Calculated properties

At the RPBE level, a Si dangling bond (backed by three Si) near the interface of Al2O3 on Si(001) (0.5 Å into the Si from interface 2, the lower (001) face of Si against Al2O3, total charge 0, reaction: Si-H + HF → Si-F + H2) (remark: one path at one site in one model; not checked against measurements) shows a forward barrier of 1.03 eV, a reverse barrier of 1.66 eV and a reaction energy (final less initial state) of -0.63 eV.

At the HISS level, an unsaturated As bond with As, Ga and In back-bonds, one each, near the interface of Al$_2$O$_3$ on As-terminated In$_{0.5}$Ga$_{0.5}$As(001) (1.4 Å into the In0.5Ga0.5As from interface 2, the lower As-terminated (001) face of In0.5Ga0.5As against Al2O3, total charge 0, reaction: among the atoms of As-H + HF, a step that breaks As-H, As-H and Al-F and forms As-F and H-H) (remark: one path at one site in one model; a more direct path may be much lower; an end point may not be fully relaxed; more than one step, with one saddle converged; not checked against measurements) shows a forward barrier of 2.59 eV.

According to HSE, a vacancy on an O site near the interface of SiO$_2$ with polar-face 4H-SiC (structure model 3) (0.6 Å into the amorphous SiO2 from interface 2, the C face, (000-1), of 4H-SiC against SiO2, total charge 0, reaction: Si-C + H2O → Si-OH + H-C) (remark: one path at one site in one model; the bonds that change differ from those named; may include a change elsewhere in the stack; not checked against measurements) has a forward barrier of 3.04 eV, a reverse barrier of 3.12 eV and a reaction energy (final less initial state) of -0.08 eV.

At the r2SCAN+rVV10 level, O-vacancy defect near the interface of an amorphous Al$_2$O$_3$ film on amorphous SiO$_2$ (6.1 Å into the amorphous SiO2 from interface 1, total charge 0, reaction: among the atoms of Si-Si + a free H atom, a step that forms Si-H) (remark: one path at one site in one model; a more direct path may be much lower; may include a change elsewhere in the stack; the start is hardly a minimum; not checked against measurements) shows a forward barrier of 0.02 eV.